Calculated properties

Compound, System, Theory, Remark, log10 of the rate coefficient for desorption of the gaseous product in s⁻¹ at 250 °C, log10 γ (γ = reaction probability per collision) at 250 °C
"amorphous SiO2 with 4.1 OH per nm², carrying the product of O-H* + Ru(acac)2(CO)2 → O-Ru(acac)(CO)2* + Hacac", "reaction Ru(acac)(CO)2* + H2 → RuH(CO)2* + Hacac, supercell area 1.45 nm², p_gas = 10 Pa", transition-state theory on r2SCAN+rVV10, not checked against measurements; one patch of a glass that a learned potential made; the precursor's own reaction is doubtful; the slab has a lower form, 4.1, -4.6